Relaxed structures from a DFT study of interstitial O at the C core of the basal 30° Shockley partial in SiC (P63mc)

They can include metastable forms and reference structures, such as a clean host or a free molecule. Learned potentials proposed many of the starting structures, and made any amorphous part.

The defect in the dipole's cell (C448OSi448), relaxed in r2SCAN:
897
Lattice="19.1785 -20.1684 -0.681 18.2296 20.1684 0.7312 0 0 12.3107" pbc="T T T"
C 15.433 -0.328 0.031
C 19.046 -2.832 0.147
Si 20.813 -2.199 0.123
C 17.276 -17.956 0.192
Si 20.842 -17.332 0.197
C 20.893 -15.442 0.248
C 20.892 -5.352 0.236
Si 19.1 -4.727 0.222
C 24.428 -2.799 0.177
Si 15.491 -2.217 0.177
Si 26.206 -2.136 0.191
C 15.557 -15.434 0.285
Si 19.118 -14.808 0.259
C 19.144 -12.913 0.289
C 24.505 -12.924 0.311
Si 15.587 -12.287 0.324
Si 20.928 -12.289 0.29
C 15.592 -10.402 0.325
C 20.933 -10.397 0.3
Si 17.368 -9.771 0.3
Si 22.714 -9.761 0.32
C 17.359 -7.878 0.281
C 22.704 -7.86 0.313
Si 15.579 -7.258 0.296
Si 20.916 -7.243 0.279
C 15.557 -5.372 0.267
Si 13.775 -4.75 0.312
Si 24.47 -4.695 0.272
C 13.736 -2.857 0.272
C 13.808 -12.904 0.365
C 10.257 -10.395 0.432
C 26.288 -10.398 0.38
Si 12.036 -9.774 0.378
Si 28.071 -9.761 0.446
C 12.03 -7.891 0.359
Si 10.25 -7.283 0.43
Si 26.283 -7.208 0.388
C 10.246 -5.408 0.445
C 26.278 -5.296 0.354
Si 10.246 -2.301 0.382
C 28.066 -7.85 0.473
Si 8.473 -4.791 0.514
Si 29.895 -4.695 0.541
C 31.673 -5.346 0.595
C 8.482 -2.911 0.567
C 29.941 -2.799 0.601
Si 8.695 0.242 0.61
C 3.213 -2.848 0.673
Si 4.989 -2.225 0.663
Si 31.756 -2.189 0.689
C 5.075 -0.33 0.767
C 31.884 -0.295 0.835
Si 3.33 0.311 0.787
Si 35.428 0.322 0.841
Si 30.146 0.345 0.908
C 3.432 2.202 0.876
Si 7.062 2.791 0.936
C 8.862 2.129 0.989
C 30.206 2.242 1.023
Si 33.745 2.846 0.961
C 7.098 4.691 0.993
Si 5.309 5.34 0.962
Si 7.114 7.867 1.036
Si 28.483 2.969 1.14
Si 10.713 5.327 1.104
Si 32.021 5.374 1.069
C 10.696 7.233 1.114
C 12.516 4.722 1.232
C 28.493 4.825 1.162
Si 26.712 5.416 1.239
C 26.71 7.292 1.232
Si 12.478 7.868 1.196
Si 28.489 7.901 1.174
C 12.467 9.765 1.21
Si 24.924 10.388 1.231
C 24.921 12.265 1.229
Si 12.473 12.929 1.245
C 24.998 2.25 1.311
Si 12.569 2.838 1.305
C 17.866 4.728 1.348
C 23.182 4.749 1.318
Si 16.08 5.356 1.315
Si 21.404 5.369 1.336
C 16.053 7.251 1.275
C 21.383 7.26 1.306
Si 17.829 7.878 1.298
Si 23.153 7.89 1.283
C 17.818 9.766 1.29
C 23.147 9.768 1.268
Si 14.251 10.397 1.257
Si 19.596 10.397 1.293
C 14.254 12.297 1.28
C 19.602 12.29 1.304
Si 17.827 12.916 1.31
Si 23.154 12.899 1.276
C 17.852 14.805 1.343
C 23.166 14.782 1.31
Si 16.082 15.441 1.34
Si 21.406 15.427 1.344
Si 25.071 0.351 1.431
C 14.374 2.208 1.386
C 19.707 2.216 1.418
Si 17.92 2.839 1.413
Si 23.223 2.862 1.366
C 16.134 17.336 1.402
Si 17.924 17.964 1.422
C 23.339 -0.298 1.518
Si 14.525 0.313 1.526
Si 19.803 0.321 1.524
C 18.01 19.86 1.503
C 12.795 -0.326 1.565
C 18.053 -0.318 1.56
C 19.941 -17.96 1.723
Si 18.175 -17.329 1.74
C 16.385 -2.841 1.723
C 21.725 -2.822 1.686
Si 18.144 -2.207 1.675
Si 23.497 -2.181 1.681
C 18.222 -15.44 1.793
Si 16.452 -14.805 1.823
Si 21.801 -14.817 1.796
C 21.823 -12.917 1.826
Si 18.255 -12.29 1.833
Si 23.61 -12.294 1.848
C 18.26 -10.401 1.838
Si 20.038 -9.767 1.835
C 14.689 -7.876 1.845
C 20.027 -7.871 1.82
Si 18.244 -7.251 1.812
C 18.219 -5.362 1.774
C 23.578 -5.333 1.813
Si 16.434 -4.735 1.787
Si 21.778 -4.717 1.768
C 27.206 -2.719 1.811
Si 12.819 -2.212 1.805
C 16.474 -12.912 1.854
Si 12.925 -12.275 1.914
C 12.927 -10.397 1.908
C 23.611 -10.395 1.865
Si 14.7 -9.768 1.866
Si 25.394 -9.756 1.91
C 25.386 -7.845 1.916
Si 12.906 -7.258 1.885
Si 23.595 -7.228 1.856
C 12.882 -5.367 1.87
Si 27.19 -4.652 1.899
Si 9.364 -9.779 1.979
C 9.359 -7.904 1.971
Si 7.581 -7.295 2.026
Si 28.965 -7.219 2.03
C 7.582 -5.429 2.048
C 28.975 -5.314 2.048
Si 11.101 -4.73 1.972
C 11.036 -2.784 2.025
Si 5.83 -4.763 2.114
Si 7.642 -2.271 2.138
Si 29.052 -2.158 2.141
Si 32.582 -4.719 2.159
C 5.86 -2.868 2.171
C 32.634 -2.822 2.227
Si 2.352 -2.211 2.226
C 7.815 -0.375 2.211
Si 34.434 -2.199 2.268
C 2.437 -0.316 2.309
Si 0.68 0.317 2.324
Si 6.041 0.279 2.293
Si 27.635 0.548 2.344
C 34.526 -0.305 2.367
Si 32.767 0.33 2.402
C 6.141 2.171 2.442
Si 4.359 2.817 2.429
C 29.276 -0.292 2.452
C 32.85 2.22 2.495
C 4.404 4.711 2.486
O 10.351 -0.03 2.638
Si 9.833 2.801 2.578
Si 31.097 2.861 2.565
C 9.81 4.691 2.611
C 31.129 4.749 2.613
Si 8.008 5.323 2.553
C 8.011 7.232 2.58
Si 9.795 7.861 2.647
C 27.621 2.367 2.702
Si 29.373 5.416 2.693
C 29.379 7.293 2.704
C 9.788 9.764 2.675
Si 11.571 10.401 2.741
C 11.689 2.245 2.849
Si 25.853 2.915 2.821
C 25.829 4.787 2.796
Si 13.4 5.349 2.789
Si 24.055 5.392 2.841
C 13.377 7.246 2.753
C 18.72 7.255 2.844
C 24.044 7.276 2.82
Si 15.157 7.874 2.804
Si 20.493 7.881 2.843
Si 25.819 7.897 2.777
C 15.145 9.766 2.803
C 20.484 9.766 2.83
C 25.815 9.77 2.762
Si 16.927 10.397 2.827
Si 22.261 10.395 2.812
C 11.569 12.307 2.769
C 16.932 12.293 2.844
C 22.264 12.282 2.817
Si 15.153 12.919 2.83
Si 20.494 12.911 2.844
C 22.355 2.228 2.924
Si 15.243 2.832 2.93
Si 20.576 2.846 2.944
C 15.192 4.722 2.856
C 20.527 4.734 2.887
Si 18.746 5.361 2.881
C 15.179 14.811 2.863
C 20.515 14.798 2.877
Si 18.749 15.436 2.892
C 26.053 -0.248 2.984
Si 22.443 0.334 3.038
Si 11.904 0.383 2.992
C 17.037 2.209 2.962
C 18.798 17.33 2.951
C 15.385 -0.325 3.109
C 20.695 -0.311 3.082
Si 17.14 0.314 3.078
C 19.044 -2.832 3.229
Si 15.478 -2.215 3.247
Si 20.809 -2.199 3.204
C 17.277 -17.957 3.269
Si 20.852 -17.338 3.272
C 20.898 -15.447 3.325
Si 19.122 -14.811 3.336
C 15.552 -5.37 3.342
C 20.891 -5.352 3.315
Si 19.099 -4.727 3.301
Si 24.476 -4.688 3.349
C 13.725 -2.854 3.331
C 24.446 -2.787 3.254
Si 26.235 -2.117 3.275
C 15.558 -15.434 3.361
C 13.809 -12.904 3.441
C 19.146 -12.915 3.366
C 24.505 -12.926 3.388
Si 15.587 -12.287 3.4
Si 20.93 -12.292 3.366
C 15.591 -10.401 3.399
C 20.933 -10.399 3.377
Si 17.368 -9.77 3.376
Si 22.714 -9.763 3.397
C 12.028 -7.891 3.435
C 17.357 -7.877 3.356
C 22.703 -7.861 3.391
Si 15.576 -7.256 3.373
Si 20.915 -7.243 3.357
C 26.281 -5.297 3.43
Si 13.771 -4.747 3.383
C 10.257 -10.394 3.509
C 26.289 -10.399 3.458
Si 12.035 -9.774 3.453
Si 28.071 -9.762 3.524
Si 10.248 -7.287 3.495
Si 26.284 -7.208 3.464
C 10.232 -5.413 3.509
Si 8.966 0.359 3.529
C 28.066 -7.85 3.55
Si 8.445 -4.836 3.592
Si 29.893 -4.696 3.623
C 31.672 -5.346 3.673
C 8.376 -2.991 3.668
C 3.224 -2.849 3.747
C 29.937 -2.801 3.691
Si 10.062 -2.3 3.73
Si 5.009 -2.239 3.739
Si 31.75 -2.185 3.773
C 5.128 -0.342 3.815
C 31.864 -0.292 3.932
Si 3.362 0.303 3.851
Si 35.431 0.321 3.917
C 3.449 2.194 3.95
Si 30.105 0.353 4.003
C 8.88 2.165 4.039
Si 7.075 2.788 4.003
Si 33.746 2.846 4.038
Si 5.313 5.337 4.039
C 30.208 2.24 4.107
C 7.1 4.689 4.068
Si 32.023 5.374 4.146
Si 7.114 7.865 4.114
Si 28.477 2.926 4.226
C 28.489 4.8 4.243
Si 10.705 5.317 4.197
C 10.692 7.226 4.198
C 12.508 4.72 4.328
Si 26.714 5.411 4.317
C 26.711 7.29 4.31
Si 12.475 7.864 4.279
Si 28.489 7.903 4.251
C 12.465 9.763 4.289
C 23.148 9.769 4.345
Si 14.25 10.396 4.336
Si 24.925 10.389 4.309
C 24.925 12.268 4.308
Si 12.472 12.928 4.323
C 24.998 2.259 4.386
Si 12.548 2.837 4.411
Si 23.224 2.863 4.441
C 17.863 4.726 4.427
C 23.182 4.75 4.395
Si 16.076 5.353 4.396
Si 21.405 5.37 4.413
C 16.052 7.25 4.355
C 21.383 7.261 4.383
Si 17.828 7.877 4.377
Si 23.154 7.891 4.36
C 17.818 9.766 4.368
Si 19.597 10.397 4.371
C 14.253 12.296 4.358
C 19.603 12.29 4.382
Si 17.828 12.916 4.388
Si 23.155 12.896 4.352
C 17.853 14.805 4.421
C 23.169 14.776 4.382
Si 16.083 15.44 4.418
Si 21.409 15.426 4.42
Si 25.111 0.368 4.492
C 14.345 2.198 4.474
C 19.7 2.215 4.497
Si 17.913 2.837 4.493
C 16.136 17.335 4.479
Si 17.927 17.964 4.5
C 12.661 -0.348 4.625
C 18.03 -0.32 4.638
C 23.36 -0.29 4.579
Si 14.444 0.299 4.611
Si 19.789 0.32 4.603
C 18.012 19.859 4.58
C 19.946 -17.963 4.798
Si 18.178 -17.331 4.816
Si 21.78 -4.716 4.844
C 16.371 -2.838 4.798
C 21.73 -2.82 4.76
Si 18.134 -2.208 4.752
Si 23.503 -2.174 4.754
C 18.223 -15.441 4.869
Si 16.452 -14.806 4.9
Si 21.803 -14.819 4.873
C 16.474 -12.912 4.931
C 21.824 -12.918 4.903
Si 18.255 -12.29 4.91
Si 23.61 -12.294 4.925
C 18.259 -10.401 4.914
C 23.611 -10.396 4.943
Si 14.704 -9.774 4.943
Si 20.038 -9.768 4.912
C 14.697 -7.887 4.922
C 20.026 -7.871 4.897
Si 18.241 -7.251 4.889
Si 23.595 -7.229 4.932
C 12.904 -5.403 4.942
C 18.215 -5.362 4.851
C 23.58 -5.333 4.887
Si 16.427 -4.734 4.864
C 27.197 -2.729 4.892
Si 12.809 -2.247 4.853
C 9.322 -0.667 4.923
Si 12.926 -12.275 4.99
C 12.928 -10.397 4.984
Si 25.394 -9.757 4.987
C 9.363 -7.899 5.049
C 25.387 -7.844 4.993
Si 12.919 -7.278 4.961
Si 11.124 -4.818 5.035
Si 27.187 -4.655 4.977
Si 9.365 -9.778 5.057
Si 7.582 -7.299 5.115
Si 28.964 -7.221 5.108
C 28.972 -5.318 5.127
C 11.106 -2.965 5.08
C 7.579 -5.434 5.15
Si 5.814 -4.787 5.202
Si 32.584 -4.72 5.235
Si 29.023 -2.146 5.22
C 5.816 -2.914 5.273
C 32.639 -2.825 5.302
Si 7.58 -2.35 5.273
Si 2.361 -2.213 5.303
Si 34.437 -2.199 5.344
Si 6.066 0.274 5.342
C 2.455 -0.318 5.376
C 34.533 -0.305 5.441
Si 0.69 0.315 5.397
C 7.758 -0.513 5.458
C 29.164 -0.262 5.513
Si 32.779 0.332 5.47
C 6.155 2.169 5.514
Si 4.367 2.813 5.505
C 32.854 2.221 5.572
Si 31.101 2.863 5.638
C 4.406 4.709 5.562
Si 8.006 5.313 5.633
Si 9.799 2.735 5.685
C 9.796 4.653 5.699
C 31.131 4.751 5.69
C 8.01 7.226 5.659
Si 9.793 7.858 5.727
C 27.593 2.371 5.776
Si 29.375 5.418 5.762
C 13.377 7.242 5.835
C 29.38 7.294 5.778
C 9.787 9.762 5.753
C 25.816 9.771 5.84
Si 11.569 10.4 5.819
C 11.569 12.306 5.847
C 11.622 2.162 5.929
Si 25.839 2.926 5.896
C 15.188 4.715 5.935
C 25.823 4.794 5.875
Si 13.396 5.342 5.874
Si 24.052 5.396 5.918
C 18.721 7.255 5.921
C 24.042 7.279 5.897
Si 15.156 7.873 5.882
Si 20.494 7.881 5.92
Si 25.819 7.898 5.854
C 15.144 9.764 5.88
C 20.485 9.767 5.907
Si 16.926 10.397 5.905
Si 22.261 10.395 5.89
C 16.932 12.293 5.921
C 22.266 12.283 5.896
Si 15.153 12.918 5.908
Si 20.496 12.912 5.922
C 15.18 14.81 5.94
C 25.947 -0.285 6.04
C 17.026 2.206 6.041
C 22.358 2.228 6
Si 15.229 2.823 6.013
Si 20.577 2.845 6.02
C 20.528 4.734 5.963
Si 18.747 5.36 5.957
C 20.518 14.799 5.956
Si 18.752 15.436 5.97
C 18.802 17.331 6.028
Si 22.453 0.334 6.104
Si 27.591 0.552 6.138
C 10.123 -0.531 6.244
C 15.334 -0.329 6.189
C 20.702 -0.312 6.152
Si 11.772 0.268 6.169
Si 17.11 0.311 6.153
C 17.278 -17.957 6.346
Si 20.852 -17.338 6.348
C 19.045 -2.833 6.301
C 24.43 -2.8 6.333
Si 15.462 -2.218 6.325
Si 20.812 -2.2 6.277
Si 26.207 -2.137 6.346
C 15.558 -15.435 6.439
C 20.898 -15.446 6.402
Si 19.122 -14.811 6.413
C 19.145 -12.915 6.443
Si 20.929 -12.291 6.443
C 17.356 -7.877 6.435
Si 20.915 -7.243 6.433
C 15.549 -5.37 6.42
C 20.892 -5.353 6.39
Si 19.099 -4.728 6.376
Si 24.471 -4.695 6.427
C 13.707 -2.849 6.407
C 13.808 -12.904 6.519
C 24.504 -12.925 6.467
Si 15.587 -12.288 6.478
C 15.592 -10.403 6.478
C 20.933 -10.398 6.454
C 26.288 -10.4 6.535
Si 12.037 -9.778 6.532
Si 17.368 -9.771 6.454
Si 22.714 -9.762 6.474
C 12.032 -7.896 6.514
C 22.704 -7.86 6.467
Si 15.575 -7.257 6.45
Si 26.283 -7.208 6.543
C 26.279 -5.297 6.509
Si 13.764 -4.748 6.461
C 10.257 -10.396 6.586
Si 28.07 -9.762 6.602
C 28.065 -7.851 6.629
Si 10.252 -7.295 6.581
C 10.248 -5.426 6.598
Si 10.222 -2.35 6.627
Si 8.472 -4.827 6.687
Si 29.895 -4.695 6.696
C 31.673 -5.346 6.75
C 8.475 -2.967 6.762
C 3.219 -2.848 6.835
C 29.941 -2.799 6.756
Si 5.001 -2.234 6.823
Si 31.756 -2.189 6.844
C 5.137 -0.334 6.886
Si 3.365 0.306 6.924
C 31.884 -0.295 6.991
Si 8.614 0.244 6.991
Si 35.429 0.321 6.993
C 3.448 2.197 7.025
Si 30.145 0.345 7.063
Si 7.051 2.795 7.099
Si 33.746 2.845 7.115
Si 5.307 5.339 7.118
C 8.835 2.122 7.163
C 30.206 2.242 7.179
C 7.092 4.69 7.15
Si 32.022 5.374 7.223
Si 7.113 7.864 7.192
Si 28.483 2.97 7.295
C 28.493 4.825 7.317
Si 10.698 5.302 7.272
C 10.691 7.218 7.274
Si 28.489 7.9 7.329
C 12.496 4.688 7.401
Si 26.712 5.416 7.394
C 16.054 7.249 7.43
C 26.71 7.292 7.388
Si 12.473 7.862 7.355
Si 23.154 7.89 7.439
C 12.464 9.761 7.367
C 17.818 9.766 7.445
C 23.147 9.768 7.424
Si 14.249 10.395 7.413
Si 19.597 10.397 7.448
Si 24.925 10.387 7.389
C 14.253 12.295 7.436
C 24.924 12.264 7.392
Si 12.472 12.928 7.401
Si 23.154 12.893 7.437
C 24.999 2.25 7.466
Si 12.516 2.787 7.49
Si 23.224 2.862 7.52
C 17.866 4.725 7.501
C 23.183 4.749 7.472
Si 16.079 5.352 7.469
Si 21.405 5.369 7.491
C 21.384 7.26 7.461
Si 17.829 7.877 7.453
C 19.602 12.29 7.459
Si 17.828 12.916 7.465
C 17.853 14.805 7.498
C 23.166 14.772 7.475
Si 16.082 15.44 7.495
Si 21.408 15.425 7.503
Si 25.072 0.351 7.586
C 14.332 2.191 7.558
C 19.702 2.214 7.571
Si 17.915 2.836 7.566
C 16.135 17.336 7.556
Si 17.927 17.964 7.576
C 18.038 -0.322 7.698
C 23.34 -0.299 7.671
Si 14.426 0.296 7.724
Si 19.794 0.319 7.67
C 18.012 19.859 7.652
C 21.726 -2.823 7.839
Si 18.136 -2.21 7.823
Si 23.498 -2.182 7.836
C 12.641 -0.356 7.802
C 19.943 -17.96 7.873
Si 18.176 -17.329 7.892
C 18.222 -15.44 7.947
C 18.218 -5.363 7.927
Si 16.431 -4.737 7.939
Si 21.778 -4.718 7.923
C 16.377 -2.843 7.866
Si 16.452 -14.806 7.977
Si 21.797 -14.814 7.952
C 16.474 -12.913 8.008
C 21.821 -12.915 7.981
Si 18.254 -12.29 7.987
Si 23.608 -12.292 8.003
C 18.26 -10.401 7.991
C 23.61 -10.394 8.02
Si 14.703 -9.773 8.021
Si 20.038 -9.767 7.989
C 14.694 -7.883 8
C 20.027 -7.871 7.974
Si 12.914 -7.271 8.04
Si 18.243 -7.252 7.966
Si 23.595 -7.229 8.011
C 12.895 -5.387 8.024
C 23.578 -5.333 7.968
C 27.206 -2.719 7.966
Si 12.816 -2.239 7.96
Si 12.926 -12.277 8.069
C 12.928 -10.4 8.063
Si 9.364 -9.782 8.135
Si 25.393 -9.757 8.065
C 9.36 -7.907 8.127
C 25.386 -7.845 8.071
Si 11.115 -4.783 8.13
Si 27.19 -4.652 8.054
Si 7.583 -7.295 8.194
Si 28.964 -7.218 8.185
C 7.587 -5.426 8.229
C 28.975 -5.314 8.203
C 11.078 -2.88 8.176
Si 5.83 -4.766 8.279
Si 32.582 -4.719 8.314
C 5.861 -2.871 8.345
Si 7.643 -2.279 8.326
Si 29.052 -2.157 8.296
C 32.634 -2.822 8.382
Si 2.35 -2.211 8.38
Si 34.435 -2.199 8.422
C 2.442 -0.315 8.445
C 7.758 -0.379 8.489
C 34.527 -0.304 8.521
Si 0.683 0.318 8.469
Si 6.002 0.285 8.472
Si 27.636 0.548 8.5
C 29.276 -0.292 8.608
Si 32.768 0.331 8.556
C 6.124 2.178 8.606
C 32.851 2.22 8.649
Si 4.348 2.822 8.588
C 4.398 4.715 8.642
Si 31.097 2.861 8.72
Si 8.002 5.315 8.713
C 8.009 7.227 8.737
Si 9.78 2.736 8.783
C 9.793 4.653 8.779
C 31.129 4.75 8.768
Si 29.373 5.416 8.849
Si 9.794 7.856 8.803
C 9.787 9.762 8.83
C 27.621 2.367 8.858
Si 13.397 5.335 8.94
C 13.377 7.237 8.906
C 29.379 7.293 8.86
Si 25.819 7.896 8.934
C 25.815 9.768 8.919
Si 11.569 10.4 8.896
C 11.568 12.307 8.924
C 11.604 2.138 9.034
Si 25.853 2.915 8.976
C 15.193 4.717 9.007
C 20.528 4.734 9.04
C 25.829 4.787 8.951
Si 18.748 5.361 9.033
Si 24.055 5.392 8.996
C 18.722 7.254 8.998
C 24.043 7.276 8.975
Si 15.156 7.871 8.957
Si 20.494 7.881 8.997
C 15.144 9.763 8.957
C 20.484 9.766 8.985
Si 16.926 10.396 8.982
Si 22.261 10.394 8.969
C 16.931 12.293 8.998
C 22.263 12.28 8.977
Si 15.153 12.919 8.985
Si 20.494 12.911 9
C 15.179 14.811 9.018
C 20.514 14.797 9.034
Si 18.749 15.436 9.048
C 26.052 -0.248 9.139
C 17.037 2.207 9.113
C 22.356 2.228 9.077
Si 15.239 2.827 9.083
Si 20.577 2.846 9.095
C 18.796 17.33 9.106
C 15.398 -0.333 9.249
C 20.694 -0.313 9.228
Si 17.144 0.312 9.218
Si 22.442 0.333 9.189
C 17.277 -17.956 9.423
Si 20.841 -17.332 9.428
C 19.042 -2.834 9.378
C 24.445 -2.787 9.409
Si 15.486 -2.221 9.398
Si 20.808 -2.2 9.355
Si 26.234 -2.117 9.43
Si 11.78 0.249 9.414
C 15.558 -15.434 9.516
C 20.892 -15.441 9.481
Si 19.118 -14.808 9.491
C 19.143 -12.913 9.522
C 24.502 -12.921 9.544
Si 20.927 -12.289 9.521
C 20.932 -10.397 9.532
Si 17.369 -9.772 9.532
C 17.36 -7.879 9.512
C 22.703 -7.861 9.546
Si 15.581 -7.262 9.528
Si 20.915 -7.244 9.512
C 15.56 -5.376 9.496
C 20.891 -5.353 9.469
Si 13.78 -4.76 9.539
Si 19.098 -4.728 9.454
Si 24.476 -4.688 9.504
C 13.742 -2.868 9.481
C 13.809 -12.904 9.597
Si 15.587 -12.288 9.555
C 15.593 -10.404 9.554
C 26.288 -10.398 9.613
Si 12.037 -9.777 9.609
Si 22.713 -9.762 9.553
C 12.032 -7.896 9.592
Si 26.283 -7.207 9.619
C 26.28 -5.296 9.585
C 10.256 -10.394 9.666
Si 28.07 -9.761 9.678
C 28.066 -7.85 9.705
Si 10.249 -7.297 9.654
C 10.242 -5.43 9.672
C 31.673 -5.346 9.828
Si 8.471 -4.806 9.763
Si 29.894 -4.696 9.778
C 8.469 -2.933 9.841
C 29.937 -2.8 9.846
Si 10.224 -2.333 9.793
C 3.214 -2.849 9.905
Si 4.99 -2.226 9.896
Si 31.751 -2.185 9.928
C 5.066 -0.329 9.976
Si 3.325 0.312 10.003
C 31.865 -0.292 10.087
Si 8.583 0.258 10.061
Si 35.431 0.322 10.07
C 3.43 2.203 10.106
Si 30.105 0.353 10.158
Si 7.038 2.806 10.183
Si 33.746 2.846 10.192
C 7.086 4.699 10.23
Si 5.303 5.346 10.197
C 10.215 -0.515 10.318
C 8.815 2.141 10.251
C 30.209 2.24 10.263
Si 10.705 5.308 10.344
Si 32.023 5.374 10.301
C 10.694 7.221 10.349
Si 7.112 7.866 10.27
Si 28.477 2.925 10.382
C 28.489 4.8 10.399
Si 12.476 7.863 10.428
Si 28.488 7.903 10.407
C 12.465 9.762 10.443
C 24.998 2.259 10.54
C 12.508 4.698 10.469
C 23.182 4.75 10.55
Si 16.082 5.354 10.544
Si 26.714 5.41 10.472
C 16.054 7.25 10.506
C 21.383 7.261 10.538
C 26.711 7.289 10.465
Si 17.83 7.877 10.53
Si 23.154 7.89 10.516
C 17.818 9.766 10.523
C 23.148 9.768 10.502
Si 14.25 10.396 10.49
Si 19.596 10.397 10.526
Si 24.925 10.389 10.467
C 14.253 12.296 10.513
C 19.601 12.29 10.537
C 24.924 12.268 10.469
Si 12.472 12.928 10.478
Si 17.827 12.916 10.543
Si 23.155 12.899 10.511
C 23.167 14.782 10.545
Si 25.11 0.368 10.646
C 14.364 2.197 10.627
C 19.707 2.215 10.648
Si 12.544 2.805 10.556
Si 17.921 2.838 10.641
Si 23.224 2.863 10.595
C 17.868 4.727 10.578
Si 21.405 5.37 10.568
C 17.852 14.805 10.576
Si 16.082 15.44 10.572
Si 21.406 15.426 10.578
C 16.134 17.335 10.634
C 23.358 -0.289 10.732
Si 17.925 17.964 10.654
C 18.014 19.86 10.729
C 18.05 -0.32 10.78
Si 14.543 0.301 10.779
Si 19.8 0.32 10.75
C 21.728 -2.819 10.914
Si 18.14 -2.209 10.904
Si 23.501 -2.174 10.908
C 12.852 -0.365 10.852
C 19.939 -17.959 10.955
Si 18.173 -17.329 10.972
C 18.22 -15.439 11.026
Si 21.794 -14.81 11.03
Si 18.243 -7.252 11.045
C 18.218 -5.363 11.007
C 23.579 -5.333 11.043
Si 16.433 -4.737 11.019
Si 21.779 -4.715 10.999
C 16.381 -2.843 10.951
C 27.197 -2.729 11.047
Si 12.869 -2.26 11.03
Si 16.45 -14.805 11.056
C 16.473 -12.911 11.087
C 21.82 -12.912 11.059
Si 12.926 -12.275 11.147
Si 18.254 -12.289 11.066
Si 23.608 -12.291 11.082
C 12.929 -10.397 11.141
C 18.259 -10.401 11.071
C 23.61 -10.394 11.099
Si 14.707 -9.777 11.099
Si 20.038 -9.767 11.068
Si 25.393 -9.755 11.142
C 14.703 -7.893 11.078
C 20.027 -7.871 11.053
C 25.386 -7.843 11.148
Si 12.927 -7.286 11.118
Si 23.595 -7.228 11.087
C 12.924 -5.418 11.102
Si 27.187 -4.655 11.133
Si 9.364 -9.776 11.215
C 9.361 -7.897 11.209
Si 11.149 -4.838 11.195
C 11.164 -3.008 11.219
Si 7.583 -7.288 11.269
Si 28.964 -7.22 11.263
C 7.583 -5.416 11.3
C 28.972 -5.317 11.282
Si 5.824 -4.763 11.353
Si 32.584 -4.72 11.391
C 5.838 -2.875 11.416
Si 7.598 -2.256 11.388
Si 29.023 -2.146 11.375
C 32.639 -2.825 11.458
Si 2.35 -2.21 11.458
Si 34.437 -2.199 11.499
C 7.614 -0.361 11.501
C 2.436 -0.314 11.537
Si 5.93 0.301 11.547
C 34.535 -0.304 11.596
Si 0.678 0.318 11.554
Si 32.78 0.332 11.625
C 29.164 -0.262 11.668
C 6.105 2.19 11.684
C 32.854 2.221 11.727
Si 4.338 2.833 11.667
C 4.393 4.722 11.72
Si 9.809 2.749 11.837
Si 31.101 2.863 11.794
C 31.131 4.751 11.845
Si 8.008 5.318 11.788
C 8.012 7.229 11.814
C 27.593 2.37 11.931
C 9.805 4.665 11.852
Si 29.375 5.418 11.918
C 29.38 7.294 11.934
Si 9.795 7.861 11.878
C 9.787 9.765 11.906
C 10.259 -0.504 12.043
C 25.823 4.794 12.03
Si 13.406 5.348 12.012
C 13.379 7.245 11.981
Si 15.158 7.874 12.034
Si 25.819 7.897 12.01
C 15.146 9.765 12.035
C 25.816 9.77 11.996
Si 11.57 10.401 11.973
Si 22.261 10.396 12.045
C 11.569 12.307 12.002
C 11.655 2.171 12.09
Si 25.838 2.925 12.051
C 15.198 4.724 12.084
C 20.528 4.734 12.118
Si 18.747 5.361 12.112
Si 24.052 5.396 12.074
C 18.721 7.255 12.076
C 24.042 7.278 12.053
Si 20.494 7.881 12.075
C 20.485 9.767 12.063
Si 16.927 10.397 12.059
C 16.932 12.293 12.076
C 22.264 12.284 12.051
Si 15.154 12.919 12.062
Si 20.493 12.912 12.077
C 15.179 14.81 12.095
C 20.514 14.798 12.111
Si 18.748 15.436 12.125
C 25.946 -0.285 12.196
C 17.049 2.21 12.191
C 22.36 2.228 12.156
Si 15.255 2.835 12.156
Si 20.579 2.845 12.175
C 18.795 17.33 12.184
C 20.703 -0.311 12.308
Si 11.895 0.279 12.301
Si 17.167 0.314 12.308
Si 22.454 0.334 12.26
Si 27.59 0.552 12.293
